{"formula": "ZnCoFe4O8", "sg": "R3m", "xc": "r2SCAN+U", "heat of formation [eV atom⁻¹]": -1.6}
{"formula": "PdNiGe (001) surface", "sg": "P4/nmm", "case": "NM calculation", "xc": "DFT (r2SCAN)", "surface formation energy [J m⁻²]": 1.2}
{"formula": "Pd9Ca2As3", "sg": "C2/c", "xc": "DFT (r2SCAN)", "total magnetic moment per atom [Bohr magnetons per atom]": 0.0}
{"formula": "Sr8Ga8O19", "sg": "Cm", "xc": "hybrid DFT (HSE06)", "volume [Å³ per atom]": 14}
{"formula": "UPr4N5", "sg": "I4/m", "xc": "r2SCAN+rVV10", "bulk modulus B0 [GPa]": 150}
{"formula": "HfVMo", "sg": "Imma", "xc": "DFT (r2SCAN)", "bulk modulus B0 [GPa]": 184}
{"formula": "Ba2Zn2As2O11Te", "sg": "P2_1/c", "xc": "DFT (r2SCAN)", "volume [Å³ per atom]": 16}
{"formula": "Zn5Al7", "sg": "P-3m1", "xc": "DFT (r2SCAN)", "volume [Å³ per atom]": 15}
{"formula": "PtRh4Ca2B4 (010) surface", "sg": "Fmmm", "xc": "DFT (r2SCAN)", "work function [eV]": 3.3}
{"formula": "MoTi5N6", "sg": "C2/m", "case": "single iridium impurity atom", "xc": "DFT (r2SCAN)", "solution energy of Ir [eV]": 3.63, "enthalpy of solution of Ir at saturation [eV]": 4.31, "lattice volume change per dissolved iridium atom [Å³]": 2.8}
{"formula": "Zr3Sc2Ge4 (100) surface", "sg": "P2_1/c", "xc": "DFT (r2SCAN)", "surface formation energy [J m⁻²]": 1.4}
{"formula": "Pb8Ti8O23", "sg": "Pm", "xc": "r2SCAN+U", "volume [Å³ per atom]": 13}
{"formula": "Pt4Ni3Ta", "sg": "I4/mmm", "xc": "r2SCAN, from the Fermi surface", "⟨ωp⟩ [eV]": 2.84}
{"formula": "RhCu2", "sg": "P-3m1", "xc": "vdW-DF-cx", "mass per unit volume [g/cc]": 10.29, "ΔE vs. competing phases [meV per atom]": 45, "DOS(EF) [per eV per atom]": 0.89}
{"formula": "BiMgBaF (102) surface", "sg": "P4/nmm", "xc": "r2SCAN+rVV10", "surface formation energy [J m⁻²]": 0.6}
{"formula": "CoSbSe", "sg": "P2/m", "xc": "r2SCAN+rVV10", "bulk modulus B0 [GPa]": 106}